DFT results

Calculations on a single water molecule introduced into a-InGaZnO4 (remaining whole or reacting to form two -OH groups) (mean across sites adjacent to voids) with HSE06 (remark: a learned potential made the glass; not checked against measurements, and a related check on crystals missed) yield an energy change on splitting the molecule into two hydroxyl groups of -0.33 eV. Calculations on CFO/Ru(0001) with rev-vdW-DF2 (remark: this method missed its lab check; some starts fell apart, so it may be short-lived) yield a ΔE_form (ref. H2O(g), CH4(g), HF(g), H2(g)) of 1.38 eV. With ωB97M-V//r²SCAN+rVV10, we obtain for the reaction Si2H6(g) + H* → SiH3* + SiH4(g) (exchange with a surface group; the molecule's Si atom gives one of its own H atoms to the leaving group, and takes the surface's) at a surface Si atom on H-covered Si(001)-2×1 (2.36 nm² cell) (remark: not checked against measurements) a ΔE‡ (from the adsorbed state) of 1.92 eV, an apparent activation energy (TS relative to the separated reactants) of 1.43 eV, a ΔE‡_rev (adsorbed products) of 1.95 eV and an overall energy barrier including desorption (largest rise from any state to a later one) of 1.92 eV. With DD-RSH-CAM, we obtain for P on Ga's site in CuAu-ordered GaAlAs2 (space group P-4m2) (an ordered alloy) a ZPL position for hole capture by a center of charge 0 of 1.14 eV, a reorganisation energy λ for hole capture by a centre of charge 0 of 1.07 eV, a mean energy of the phonons coupled to hole capture by a centre of charge 0 of 8 meV, a HR factor S, lower limit (h⁺ capture, charge state 0) of 139.2 and a classical barrier for nonradiative hole capture in charge state 0 of 0.00 eV. Calculations on a freestanding (101)-oriented Hf0.5Zr0.5O2 thin film 8 cation layers thick, cut from the ferroelectric orthorhombic Pca2_1 phase (polarization along c, alternating Hf and Zr planes, 1 O replaced by NH per 37 Å² cell on each surface) with r²SCAN+rVV10 (remark: not checked against measurements) yield an energy of the parent bulk crystal relative to the bulk monoclinic (P21/c) phase of 38.7 meV per cation. Calculations on the Cl dopant at the O site of amorphous In-Zn-O with cation ratio In:Zn = 1:2 (mean over sites, Fermi level at the conduction band minimum, against ½Cl2 and ½O2) with r2SCAN (remark: a learned potential made the glass; not checked against measurements) yield a formation energy of the defect in the +1 charge state of 0.93 eV. Calculations on an N dangling bond (backed by two Si) near the interface of SiO2 on Si3N4 (model 2) (5.1 angstroms inside the Si3N4 (amorphous) from interface 1) with HSE06 (remark: one site in one model; this method missed its lab check) yield a Fermi-contact term A_iso for N-14, atom of highest spin density, q = 0 of 23.5 MHz. Calculations on initially bare wurtzite ZnO(10-10), after adsorbing 4.5 HF per nm² (1.34 nm² cell) with HSE06//r²SCAN+rVV10 (remark: a rebuilt layer, which a real surface needn't reach) yield a vacuum level shift relative to the unmodified surface, referenced to the electrostatic potential deep in the slab of 0.92 eV. With r²SCAN+rVV10, we obtain for In-doped tetragonal (P42/nmc) ZrO2 with In on 6.25% of cation sites and compensating vacancies on 1.56% of O sites (0% biaxial strain relative to the polar phase's (001) plane, lowest-energy orientation for this phase, one Zr30In2O63 SQS cell) (remark: this method missed its lab check) a tr(ε^S)/3 (static, relative) of 50.6, a static ε_zz at fixed strain, z along the film normal and the fourfold axis normal to z of 68.3, an ε_min^S (static, smallest principal value) of 18.8, an ε_2^S (static, ε_1^S ≤ ε_2^S ≤ ε_3^S, principal values) of 61.5 and a highest principal static relative permittivity at constant strain of 71.4. With LDA on r²SCAN geometries, we obtain for slip by 1/2[1-10] on (111) in Al3Sc (space group Pm-3m) (between atomic planes 2.36 Å apart) (remark: not checked against measurements) an unstable stacking-fault energy, relaxed only along the normal of 1021 mJ/m² and a generalised stacking fault energy at complete slip, with relaxation restricted to the normal direction of 608 mJ/m². With B3LYP-D4/C-PCM with no outer waters, we obtain for [Co(NH3)4(H2O)2]3+ in water (oct., spin mult. 1) a largest harmonic wavenumber of 3790 cm-1. With r²SCAN-D4//ωB97X-D3(BJ), we obtain for the gas-phase dissociative electron attachment e⁻ + WClBr4 → WBr4 + Cl⁻ (remark: not checked against measurements) a minimum energy thermochemically required for the reaction at 0 K of -0.76 eV. With ωB97M-V//ωB97X-D3(BJ), we obtain for the insertion reaction TiCl4 + SiCl2 → Ti(SiCl3)Cl3 in the gas phase (remark: this method missed its lab check on transition metals' reaction enthalpies) an enthalpy change of the reaction at 298 K of -78.6 kJ/mol, a ΔG_rxn (100 °C, 1 bar) of -16.3 kJ/mol, a ΔG_rxn (200 °C, 1 bar) of 2.0 kJ/mol, a ΔG_rxn (300 °C, 1 bar) of 20.4 kJ/mol and a ΔG_rxn (400 °C, 1 bar) of 39.0 kJ/mol. With ωB97M-V//ωB97X-D3(BJ), we obtain for the gas-phase dissociation GaMe(SMe)⁻ → GaMe + SMe⁻ (remark: not checked against measurements) a D(0 K) of 1.58 eV. With r²SCAN+rVV10, we obtain for the band of the O-H stretch of hydrogen-bonded OH bonded to Si (12 modes per cell) on 4H-SiC(0001) with 1 ML of OH atop the surface Si atoms (computational cell 1.0 nm² in area) (remark: an idealized termination) a minimum harmonic wavenumber among the band's modes of 3633 cm-1 and a maximum harmonic wavenumber among the band's modes of 3662 cm-1. With PBE0-D3(BJ)//ωB97X-D3(BJ), we obtain for gaseous HfCpBr3 (name: tribromo(cyclopentadienyl)hafnium) (remark: not checked against measurements) a first vertical ionization energy of 9.23 eV, an adiabatic ionization potential of 9.02 eV, a vertical first electron affinity of 0.60 eV, an adiabatic electron affinity (AEA) of 0.95 eV and a vertical detachment energy of the anion of 1.30 eV. Calculations on the reaction H* + H* → H2(g) (recombinative desorption) at neighbouring atoms of two dimers in one row (Ge-H and Ge-H) on otherwise clean germanium (001)-(2×1) surface (slab model with a 2.56 nm² lateral cell) with RPBE//r²SCAN+rVV10 (remark: r2SCAN+rVV10 missed its lab check on barriers) yield a reaction barrier of 1.30 eV and a ΔE‡_rev (adsorbed products) of 0.81 eV. With HSE06 ΔSCF on r²SCAN+rVV10 geometries, we obtain for a surface Hf atom (bonded to 3 O and 4 F, and to O of the adsorbate; 2.2 Å below the adsorbate-free surface's top heavy atom) beside intact adsorbed RuO4 on fluorinated monoclinic HfO2(-111), with 18.3 F per nm² (coverage 0.76 per nm²) (remark: its lab check passed, but had no case like this; the surface is metastable, as it has a lower form; a bond of the surface opens; less sure for a transition metal in a compound) an E_B(Hf 4f7/2) − E_B(substrate Hf 4f7/2) of 1.06 eV. With r²SCAN ΔSCF on r²SCAN+rVV10 geometries, we obtain for an O atom (bonded to P) of gaseous phosphoryl chloride (POCl3) (free molecule) an O 1s BE (vs. E_vac, one-point calibration to experiment) of 537.92 eV, a shift in O 1s core ionisation energy relative to oxygen attached to 2 H in H2O gas of -1.98 eV, an initial-state part of BE(O 1s) − BE(1s of O bonded to 2 H in H2O gas) of 0.12 eV and a final-state effect on the O 1s core-electron binding energy shift from O bonded to 2 H in gaseous H2O of -2.10 eV. With HSE06 on r²SCAN geometries, we obtain for an In atom (bonded to 6 O; 3.72 Å from the defect) at an O vacancy holding one H (charge +1; as H on metal; the missing O was bonded to 3 In; nearest metals In at 2.0 Å, In at 2.2 Å, In at 2.5 Å, In at 3.2 Å and In at 3.7 Å) in am-In2O3 (remark: such values missed their lab check, which had only other elements; a learned potential made the glass) a ¹¹⁵In quadrupole coupling C_Q (eQV_zz/h) of 356 MHz. With RPBE//r²SCAN+rVV10, we obtain for the reaction GaCl3(g) → GaCl2* + Cl* (dissociative adsorption; GaCl2 goes to the Ga adatom and Cl to the Ga rest atom) at an adatom and the nearest rest atom (bare Ga and bare Ga) on clean GaN(0001)-(2×2) with Ga adatoms (slab model with a 1.05 nm² lateral cell) (remark: not checked against measurements) a precursor-state adsorption energy before reaction (negative = bound) of -1.87 eV and a reaction energy ΔE, separated reactants → product of -2.07 eV. With harmonic transition-state theory on r²SCAN+rVV10//rev-vdW-DF2, we obtain for the reaction SiBr3* → SiBr2* + Br* on W(110) (remark: the same calculation in rev-vdW-DF2 missed its lab check on barriers; a reactant or product has no intact minimum; further bonds break past the saddle) a base-10 logarithm of the forward reaction rate constant in s⁻¹ at 200 °C of 12.3, a base-10 logarithm of the forward reaction rate constant in s⁻¹ at 300 °C of 12.3 and a base-10 logarithm of the forward reaction rate constant in s⁻¹ at 400 °C of 12.3. Calculations on the aqueous equilibrium [MoO2(OH)2(H2O)] + C3H6O3 ⇌ [MoO2(C3H5O3)(OH)(H2O)] + H2O (ligand, in any protonation state: L-lactate) with ωB97M-V/SMD//B3LYP-D4 with no outer waters (remark: not checked against measurements, and ωB97M-V/SMD's mean absolute error on binding constants is 8.1 log units) yield a log K_eq at 25 °C of 1.4 and a ΔG° of reaction at 25 °C of -8.0 kJ/mol. Calculations on a single Cl-for-O substitution in an amorphous oxide with cation composition In:Ga:Zn = 3:1:1 (site-averaged value) with HISS (remark: a learned potential made the glass; not checked against measurements) yield an O vacancy filling energy relative to ½Cl2 (q = 0 empty, q = +1 filled, E_F at the CBM, negative if exothermic) of -1.95 eV and an O vacancy filling energy relative to ½Cl2 (q = +2 empty, q = +1 filled, E_F at the CBM, negative if exothermic) of -2.17 eV. With PBEsol on r²SCAN geometries, we obtain for Au diffusing by the vacancy mechanism in TiSi2 (space group Fddd) (substitutional on the Si site, paired with V_Si, lattice parameters a < b < c) (remark: not checked against measurements) a binding energy of the solute–vacancy pair (positive values mean binding) of 0.86 eV. Calculations on the point defect Bi_Se in 2H-WSe2 (space group P63/mmc) with DD-RSH-CAM (remark: this method missed its lab check) yield an upper limit of the stable charge-state range of 0.00 e and a lowest stable charge state q of -1 e. With HSE06 on r²SCAN geometries, we obtain for an In atom (neighbours O at 2.07, 2.09, 2.11, 2.18 and 2.25 Å; nearest metal Ga at 3.08 Å; 4.05 Å from the defect) at an O vacancy (charge +1; the missing O was bonded to 1 In and 3 Ga; nearest metals In at 2.0 Å, Ga at 2.1 Å, Ga at 2.2 Å, Ga at 2.4 Å and Ga at 3.1 Å) in amorphous In-Ga oxide (In:Ga = 1:2) (remark: a learned potential made the glass; this form is never the stable one in HSE06) a s-orbital spin population in the atom's PAW sphere of 0.002 electrons, a p-orbital spin population in the atom's PAW sphere of 0.000 electrons and a d-orbital spin population in the atom's PAW sphere of 0.000 electrons. With ωB97M-V/SMD//B3LYP-D4 with no outer waters, we obtain for the aqueous species Zr(C2H5NO2)(OH)2(H2O)4²⁺ (distorted dodecahedral, singlet, ligand bound by 2 carboxyl O, protonated at amine N; ligand, in any protonation state: glycinate) a WBI_min(Zr–O_carboxyl) of 0.24, a highest Zr–O(carboxyl) Wiberg bond order of 0.34, a lowest Zr–OH WBI of 0.85, a highest WBI among the Zr–OH bonds of 0.88, a smallest Wiberg bond order among the Zr–OH2 bonds of 0.29 and a highest WBI among the Zr–H2O bonds of 0.33. Calculations on one W atom on free-standing pristine monolayer 1H-MoS2 with rev-vdW-DF2 on r²SCAN+rVV10 geometries (remark: the same calculation in r2SCAN+rVV10 missed its lab check; a lower state that displaces an atom of the sheet isn't counted) yield a depth of the deepest binding site below the free-atom energy (positive if bound) of 3.98 eV. Calculations on the electron-impact fragmentation of AlCl2(OSiH3) gas into the cation AlCl(OSiH3)⁺ and the atomic anion Cl⁻ with PBE0-D3(BJ)//ωB97X-D3(BJ) (remark: not checked against measurements) yield a minimum energy thermochemically required for the reaction at 0 K of 8.91 eV. With r2SCAN, we obtain for the point defect Mn_i in monoclinic ZrO2 (remark: a lower state may be missing) a number of unpaired electrons in the +4 charge state of 3, a number of unpaired electrons in the +3 charge state of 4, a number of unpaired electrons in the +2 charge state of 3, a number of unpaired electrons in the -1 charge state of 2, a number of unpaired electrons in the -2 charge state of 1 and a m_loc(Mn), q = +4, PAW-sphere projection of 2.66 μB. Calculations on C-substituted PtSi(011) (Si-terminated, one Si → C, site depth 5.1 Å) (b < a < c setting, C relaxes off-site) with r²SCAN+rVV10 on rescaled rev-vdW-DF2 geometries (remark: the same calculation in rev-vdW-DF2 missed its lab check on pure metals) yield a ΔE_f(C_Si) vs. CH4(g) − 2 H2(g) and solid Si of 5.17 eV.